At the PBEsol ΔSCF on r2SCAN+rVV10 geometries level, a surface Zr atom (bonded to 6 O and H; 0.8 Å below the adsorbate-free surface's top heavy atom; one of 2 alike) beside reacted trisilylamine (split into SiH3 (on O) and H6NSi2 (on Zr)) on clean monoclinic ZrO<sub>2</sub>(-111) surface (coverage 0.75 per nm²) (remark: its lab check passed, but had no case like this; other products may be lower; less sure for a transition metal in a compound) shows a ΔBE(Zr 3d5/2) vs. the substrate peak of -0.14 eV.